Calculated properties

Crystal	System	Method	Remark	Harmonic wavenumber (intensity-weighted mean) [cm-1]
SiO2(101) (α-cristobalite, 4.9 single silanols/nm²)	band of the C-C stretch of CH3 bonded to C (mixed with the rock of CH3 bonded to C; the higher in wavenumber of 2 such; 2 modes per cell) at the reacting site after the step O-H* + Hf(OEt)4 → O-Hf(OEt)3* + EtOH, 1.6 nm² surface cell	r2SCAN+rVV10	such values missed their lab check in r2SCAN+rVV10; the product may have lower forms	1089